Computed values

r²SCAN+rVV10 predicts that amorphous Si69B16Ba8Ca7 oxide (remark: a learned potential made the glass) has a mean bond length of 1.833 Å and a formation energy of -2.956 eV/atom.